| Crystal | Case | Functional | Remark | log10(r$_{net}$ / s⁻¹) per site at 150 °C, competing reactions neglected | log10(r$_{net}$ / s⁻¹) per site at 250 °C, competing reactions neglected | log10(r$_{net}$ / s⁻¹) per site at 350 °C, competing reactions neglected |
|---|---|---|---|---|---|---|
| Ru(0001) (clean surface) | reaction Ru(C6H6)(chd) → C12H13Ru* + H* (by C-H scission; Ru(C6H6)(chd) = (benzene)(1,3-cyclohexadiene)ruthenium) at a full inhibitor layer of aniline (bound by aniline → C6H6N* + ½ H2; 1.9 per nm²), less one molecule per cell,, supercell area 1.57 nm², p$_{gas}$ = 10 Pa | transition-state theory on optB88-vdW//r2SCAN+rVV10 | not checked against measurements; an unconfirmed saddle; assumes that the H is carried off; with estimated vibrations | 4.2 | 4.2 | 4.1 |